Relaxed structures from a DFT study of Hf on Al's site next to a vacancy of O in Al2O3 (R-3c)

They can include metastable forms, forms that only their symmetry keeps from distorting, and reference structures, such as a clean host or a free molecule. Many lattices were held, and may come from another functional. Learned potentials proposed many of the starting structures, and made any amorphous part.

A supercell with the defect (75 Al, 1 Hf and 113 O atoms, net moment 1 μB), relaxed in HSE06:
189
Lattice="4.7596 10.9917 -4.3321 7.1393 -9.6178 -4.3321 -11.8989 -1.374 -4.3321" pbc="T T T"
O 0.837 1.405 -11.813
Al -0.03 -0.015 -11.041
Al 0 -2.753 -10.591
Al -2.394 1.376 -10.577
Al 2.368 1.354 -10.584
O 6.212 0.001 -9.751
O -3.108 -5.377 -9.747
O -0.92 -4.12 -9.747
O -3.107 -2.86 -9.75
O 1.652 -2.857 -9.746
O -0.734 -1.27 -9.743
O 4.032 -1.266 -9.737
O -3.304 -0.005 -9.746
O 1.445 -0.007 -9.725
O -0.755 1.256 -9.719
O 4.026 1.266 -9.748
O -3.115 2.865 -9.74
O 1.655 2.862 -9.741
O -0.927 4.121 -9.742
O -3.111 5.387 -9.744
Al -4.752 -5.483 -8.902
Al 0.009 -5.486 -8.908
Al -2.381 -1.38 -8.904
Al 2.379 -1.376 -8.901
Al 7.133 -1.372 -8.908
Al -4.761 2.748 -8.903
Al -0.001 2.744 -8.902
Al 4.756 2.749 -8.907
Al -2.386 6.875 -8.903
Al -4.843 -8.199 -8.373
Al -2.376 -4.123 -8.428
Al 2.386 -4.121 -8.423
Al -4.745 0.001 -8.433
Al 0 -0.001 -8.41
Al 4.756 -0.001 -8.426
Al 9.514 -0.011 -8.423
Al -2.376 4.123 -8.415
Al 2.379 4.121 -8.418
Al -4.759 8.244 -8.404
O -6.455 -8.35 -7.565
O -1.629 -8.311 -7.571
O -4.042 -6.738 -7.563
O 0.744 -6.747 -7.576
O -6.223 -5.492 -7.574
O -1.454 -5.491 -7.58
O 3.308 -5.496 -7.578
O -4.03 -4.228 -7.582
O 0.733 -4.232 -7.582
O 5.491 -4.23 -7.581
O -6.407 -2.638 -7.583
O -1.65 -2.639 -7.583
O 3.109 -2.637 -7.578
O 7.868 -2.635 -7.583
O -3.831 -1.375 -7.584
O 0.922 -1.376 -7.573
O 5.681 -1.374 -7.583
O 10.439 -1.38 -7.582
O -6.387 -0.117 -7.611
O -1.648 -0.116 -7.573
O 3.107 -0.114 -7.579
O 7.865 -0.114 -7.587
O -4.018 1.488 -7.585
O 0.729 1.486 -7.575
O 5.486 1.484 -7.586
O 10.232 1.481 -7.575
O -1.454 2.749 -7.572
O 3.302 2.748 -7.581
O 8.051 2.743 -7.581
O -6.196 2.756 -7.591
O -4.023 4.016 -7.575
O 0.728 4.01 -7.581
O 5.487 4.009 -7.584
O -6.41 5.606 -7.578
O -1.651 5.611 -7.582
O 3.106 5.609 -7.582
O -3.836 6.868 -7.578
O 0.919 6.87 -7.586
O -6.42 8.134 -7.578
O -1.654 8.136 -7.584
O -4.046 9.713 -7.544
Al -7.101 1.382 -6.766
Al -7.157 -6.857 -6.723
Al 2.387 -6.87 -6.734
Al -2.382 -6.849 -6.72
Al 0 -2.751 -6.742
Al 9.521 -2.761 -6.741
Al -4.75 -2.747 -6.742
Al 4.761 -2.746 -6.739
Al -2.374 1.372 -6.736
Al 2.383 1.374 -6.744
Al 7.133 1.368 -6.744
Al -4.758 5.498 -6.735
Al 0 5.497 -6.742
Al 4.757 5.493 -6.74
Al -2.39 9.622 -6.743
Al 2.372 -9.617 -6.261
Al -4.769 -5.49 -6.25
Al 0.005 -5.496 -6.258
Al 4.75 -5.493 -6.258
Al -7.112 -1.385 -6.274
Al -2.378 -1.376 -6.26
Al 2.381 -1.377 -6.256
Al 7.144 -1.378 -6.263
Al 4.761 2.748 -6.26
Al -4.734 2.762 -6.256
Al 0.004 2.752 -6.253
Al -2.379 6.873 -6.255
Al 2.379 6.865 -6.259
Al 7.132 6.86 -6.254
Al -9.534 2.712 -6.249
O -7.731 0.146 -5.471
O 4.021 -9.739 -5.418
O 6.399 -8.154 -5.409
O 1.648 -8.131 -5.417
O -0.921 -6.86 -5.408
O 3.835 -6.872 -5.41
O -3.113 -5.604 -5.411
O 1.654 -5.606 -5.413
O 6.388 -5.592 -5.396
O -5.494 -4.006 -5.415
O -0.729 -4.012 -5.417
O 4.027 -4.007 -5.415
O -3.299 -2.751 -5.418
O 1.457 -2.752 -5.417
O -8.071 -2.735 -5.412
O 6.216 -2.745 -5.415
O -5.472 -1.489 -5.422
O -0.731 -1.492 -5.422
O 4.03 -1.484 -5.411
O -3.095 0.113 -5.414
O 1.652 0.112 -5.409
O 6.416 0.106 -5.427
O -5.626 1.396 -5.413
O -0.907 1.374 -5.401
O 3.841 1.364 -5.429
O -3.088 2.641 -5.41
O 1.653 2.634 -5.417
O 6.414 2.636 -5.421
O -7.822 2.65 -5.426
O -5.475 4.242 -5.413
O -0.728 4.239 -5.419
O 4.034 4.238 -5.427
O -3.297 5.5 -5.41
O 1.459 5.497 -5.423
O 6.216 5.491 -5.416
O -0.729 6.76 -5.417
O 4.029 6.756 -5.417
O 1.641 8.349 -5.42
O 6.412 8.328 -5.411
O 3.815 9.598 -5.421
Hf -9.697 0.204 -4.785
Al 4.738 -8.26 -4.567
Al -2.382 -4.123 -4.573
Al 2.378 -4.122 -4.572
Al -4.743 0.001 -4.579
Al 0.003 -0.015 -4.588
Al 4.771 0.004 -4.583
Al -2.369 4.128 -4.569
Al 2.386 4.125 -4.574
Al 4.76 8.238 -4.573
Al 2.375 -6.869 -4.089
Al -0.007 -2.76 -4.101
Al -4.764 -2.749 -4.095
Al 4.759 -2.749 -4.094
Al -7.087 1.397 -4.106
Al -2.37 1.385 -4.085
Al 2.39 1.379 -4.106
Al 0.001 5.504 -4.1
Al 4.759 5.496 -4.093
O 0.918 -4.125 -3.252
O -1.657 -2.864 -3.254
O 3.107 -2.864 -3.251
O -4.035 -1.264 -3.254
O 0.715 -1.273 -3.273
O -6.212 0.006 -3.253
O -1.462 -0.009 -3.255
O 3.156 2.859 -3.308
O 0.919 4.134 -3.274
O 3.112 5.379 -3.252
O 3.101 -5.383 -3.246
O 3.298 0.005 -3.234
O -4.02 1.262 -3.242
O 0.76 1.273 -3.193
O -1.638 2.865 -3.235
Al -2.401 -1.391 -2.408
Al 2.367 -1.399 -2.417
Al 0.017 2.79 -2.369
Al -0.065 -0.034 -1.961
O 1.57 -0.221 -1.122
